Simulation summary

Hf5CoZn4 [P4/mmm] by r²SCAN → density of states within about 0.2 eV of the Fermi level 0.443 states/eV per atom
BiGeSbTe4 [Pm, no. 6], two-dimensional crystal, 1 layer by HSE → calculated band gap 0.6 eV [lab value: bulk BiGeSbTe4 (trigonal, R-3m): band gap = 0.2 eV]